Calculated properties

Cu3Au(111) in contact with RuSi(110) by r2SCAN+rVV10 => work of separation W_sep 3.03 J/m², W_adh (upper limit 2 × metal surface energy) 3.03 J/m², angle of contact 31 degrees, interface distance d_int 2.12 Å
cubic BaSe(100)/orthorhombic antiperovskite Ba3GeO(010) junction by r2SCAN+rVV10 => work of separation W_sep 0.52 J/m², minimum interfacial distance 2.52 Å, interface dipole Δ 0.23 eV
Cu_i at the SiO2/Si(001) interface (graded interface model), incorporated dose: 0.84x10^14 at/cm2 by r2SCAN (remark: includes band bending; an idealized interface; this method failed its lab check) => electron potential energy step due to the dopant, SiO2 side minus Si side -0.23 eV
cubic TiN(100)/tetragonal ZnGeP2(110) junction by r2SCAN+rVV10 (remark: this method failed a lab check: work of separation) => work of separation W_sep 1.06 J/m²